Calculated properties

crystal, symmetry, case, theory, remark, result
trigonal CrMo5W2N8, P3m1, "C replacing N (site 5 of 8), 12.5% C doping", DFT-HSE06, -, density of states within about 0.4 eV of the Fermi energy 0.332 states/eV per atom
tetragonal Ni4ZrP2, P42/mnm, "neutral Ni-on-P antisite, simulation box of 28 atoms", DFT-PBEsol, -, density of states within about 0.4 eV of the Fermi energy 0.785 states/eV per atom
BaAuGe, P63/mmc, "neutral Ge vacancy, 24-atom cell, from the pure elements", DFT-HSE06, doubtful: it includes the strain energy of another functional's geometry, E_form 0.69 eV
monoclinic Hg2Cd5Te7, Cm, "As replacing Te (site 3 of 7), sublattice concentration 1/21", DFT-r2SCAN, -, lattice constant a 8.009 Å; unit-cell parameter b 4.623 Å; c 26.51 Å; mean dopant-site bond length (CN = 4) 2.594 Å; lattice volume change on a per-atom basis -1.187 %
tetragonal PdPt2Ni2Ru, I-4m2, -, DFT-r2SCAN, doubtful, ΔH_f -0.01 eV per atom
tetragonal AlTlPo2, I4/mcm, "(101)-oriented surface, 10.7 Å slab", DFT-PBEsol, -, electron affinity (EA) 3.86 eV
tetragonal FeCa2O3Br, P4/nmm, "2D form, 1 ML", r²SCAN+D3(BJ), not the ground state, cleaving energy 0.32 J m-2
orthorhombic W2MgO6, Pmn21, "Ca replacing Mg, sublattice concentration 1/4", DFT-r2SCAN, -, lattice constant a 7.619 Å; unit-cell parameter b 5.284 Å; c 5.285 Å; mean dopant-site bond length (CN = 6) 2.436 Å; lattice volume change on a per-atom basis 2.940 %